Simulation summary

According to PBEsol, a neutral germanium-on-silicon antisite in ordered Si0.5Ge0.5 (space group Pmma, orthorhombic) (+3% biaxial strain in the (010) plane (cubic {110}), 32-atom supercell, Si-rich conditions) has a ΔEf of -0.14 eV.

At the PBE level, a neutral Zr vacancy in HfZrN2 (space group P4/mmm) (under +1% of biaxial strain in the (001) plane, 32-atom cell, from the pure elements) (remark: doubtful: it includes the strain energy of another functional's geometry) shows a ΔEf of 2.63 eV.

According to PET-OMat-S (machine-learned potential), a neutral palladium-on-cobalt antisite in CoPdTe4 (space group P2/m, monoclinic) (biaxial ε∥ = -1.6% in (001) (parent hex. {10-10}), 24 atoms per cell, pure-element chemical potentials) has a ΔEf of -0.27 eV.

At the rev-vdW-DF2 level, a neutral sulfur-site vacancy (site 2 of 8) in TaWMo2S8 (space group P3m1, trigonal) (36-atom cell, chemical potentials of the pure elements) shows a ΔEf of 3.15 eV.

According to PET-OMAD-S (machine-learned potential), a neutral gallium-site vacancy (next to 4 Sb) in Ga2AlAsSb2 (space group Imm2, orthorhombic) (30-atom cell, chemical potentials of the pure elements) has a ΔEf of 1.95 eV.

At the WC level, a neutral gallium-site vacancy (next to 1 As and 3 Sb) in ordered GaAs0.5Sb0.5 (space group P3m1, trigonal) (36-atom cell, chemical potentials of the pure elements) (remark: doubtful: it includes the strain energy of another functional's geometry) shows a ΔEf of 1.85 eV.

At the optB88-vdW level, a neutral Zr-on-Sr antisite in Sr2ZrSnO6 (space group I4/m) (30-atom cell, from the pure elements) (remark: doubtful: it includes the strain energy of another functional's geometry) shows a ΔEf of 4.46 eV.

At the PBE level, a neutral indium-site vacancy in HInO2 (space group Pmn2_1, orthorhombic) (32-atom cell, chemical potentials of the pure elements) shows a ΔEf of 8.89 eV.

At the PBEsol level, a neutral interstitial hydrogen atom in HfTi5N6 (space group C2/m, monoclinic) (24-atom cell, chemical potentials of the pure elements) shows a ΔEf of 1.96 eV.

According to PBEsol, the neutral sulfur self-interstitial in rock-salt cadmium monosulfide (supercell size: 32 atoms, chemical potential limit: S-rich) has a ΔEf of 1.40 eV.

At the LDA level, a neutral boron-site vacancy in AlB2-type manganese diboride (supercell size: 24 atoms, chemical potential limit: B-rich) (remark: doubtful: it includes the strain energy of another functional's geometry) shows a ΔEf of 0.99 eV.

According to r2SCAN, a neutral gallium-on-nitrogen antisite in wurtzite gallium mononitride (biaxially strained by +0.75% in the (0001) plane, supercell of 36 atoms, nitrogen-rich) (remark: doubtful: the cell isn't fully relaxed) has a ΔEf of 8.25 eV.

According to MACE-MPA-0 (machine-learned potential), a neutral Te vacancy (next to 3 Sb) in Ge2SbAsTe5 (space group P3m1) (36-atom cell, from the pure elements) (remark: doubtful: it includes the strain energy of another functional's geometry) has a ΔEf of 1.04 eV.

At the LDA level, a neutral iodine-site vacancy in Ca2NI (space group R-3m, rhombohedral) (28-atom cell, chemical potentials of the pure elements) (remark: doubtful: it includes the strain energy of another functional's geometry) shows a ΔEf of 3.90 eV.

At the LDA level, a neutral ruthenium-site vacancy in ThCr2Si2-type BaRu2As2 (25-atom cell, chemical potentials of the pure elements) (remark: doubtful: it includes the strain energy of another functional's geometry) shows a ΔEf of 1.05 eV.

According to PBE, a neutral scandium-site vacancy (next to 4 Al, 3 Cu and 1 Ir) in Sc4IrCuAl2 (space group R-3m, rhombohedral) (+0.5% biaxial strain in the (0001) plane (cubic {111}), 32-atom supercell, referenced to the pure elements) has a ΔEf of 1.65 eV.

According to PBEsol+D3(BJ), a neutral Te vacancy in Ga2S2Te (space group I41md) (40-atom cell, from the pure elements) (remark: doubtful: it includes the strain energy of another functional's geometry) has a ΔEf of 2.40 eV.

At the GFN1-xTB (tight binding) level, a neutral tin vacancy (site 1 of 2) in elemental tin (space group P6_3/mmc, hexagonal) (32-atom cell, chemical potentials of the pure elements) shows a ΔEf of 1.61 eV.

At the SevenNet-0+D3(BJ) (machine-learned potential) level, a neutral hydrogen-site vacancy (site 1 of 2) in NaH6TeO6F (space group R3, rhombohedral) (30-atom cell, chemical potentials of the pure elements) shows a ΔEf of 3.01 eV.

According to PET-OMAD-S (machine-learned potential), a neutral germanium-on-silicon antisite (site 1 of 2) in ordered Ge0.4Si0.6O2 (space group C2, monoclinic) (30-atom cell, chemical potentials of the pure elements) has a ΔEf of 3.55 eV.

According to PET-OMAD-S (machine-learned potential), a neutral antimony-site vacancy in NbCo2SbS2 (space group Pmn2_1, orthorhombic) (24-atom cell, chemical potentials of the pure elements) has a ΔEf of 2.01 eV.

At the PBE level, a neutral C interstitial in L12 PtNi3 (space group Pm-3m) (32-atom cell, Ni-rich) shows a ΔEf of 0.67 eV.

According to MACE-MPA-0 (machine-learned potential), the neutral cobalt self-interstitial in CoNi3Si8 (space group Pmmm, orthorhombic) (24-atom cell, chemical potentials of the pure elements) has a ΔEf of -0.16 eV.

According to LDA, the neutral tellurium self-interstitial in In3Te4 (space group R-3m, rhombohedral) (supercell size: 28 atoms, chemical potential limit: Te-rich) (remark: doubtful: it includes the strain energy of another functional's geometry) has a ΔEf of 1.66 eV.

At the r2SCAN level, a neutral barium-site vacancy in Ba2TiSnO6 (space group Fm-3m, cubic) (30-atom cell, chemical potentials of the pure elements) (remark: doubtful: it includes the strain energy of another functional's geometry) shows a ΔEf of 9.81 eV.

According to PBE+D4, a neutral calcium-site vacancy in caesium calcium hydride (space group R-3m, rhombohedral) (-1% biaxial epitaxial strain on (111) (ordered-phase indexing), 45-atom simulation cell, elemental phases as reference) (remark: doubtful: it includes the strain energy of another functional's geometry) has a ΔEf of 7.11 eV.

According to r²SCAN+rVV10, a neutral Sb vacancy (site 2 of 2) in GeSb2S4 (space group R3m) (28-atom cell, from the pure elements) has a ΔEf of 0.49 eV.

At the r²SCAN+D3(BJ) level, a neutral tellurium-site vacancy in ordered W0.5Mo0.5STe (space group P-6m2, hexagonal) (24-atom cell, chemical potentials of the pure elements) (remark: doubtful: it includes the strain energy of another functional's geometry) shows a ΔEf of 1.75 eV.

At the PBEsol level, a neutral aluminum-on-indium antisite in InAl3C3 (space group P-6m2, hexagonal) (28-atom cell, chemical potentials of the pure elements) shows a ΔEf of -0.69 eV.

According to PBEsol, the neutral yttrium self-interstitial in β-YPS (33-atom cell, chemical potentials of the pure elements) has a ΔEf of 3.84 eV.

According to RPBE, a neutral yttrium-site vacancy in yttrium orthotantalate (space group P2_1, monoclinic) (24-atom cell, chemical potentials of the pure elements) (remark: doubtful: it includes the strain energy of another functional's geometry) has a ΔEf of 11.82 eV.

According to optB88-vdW, a neutral H interstitial in HfSiSe (space group P4/nmm) (24-atom cell, from the pure elements) (remark: doubtful: it includes the strain energy of another functional's geometry) has a ΔEf of 0.86 eV.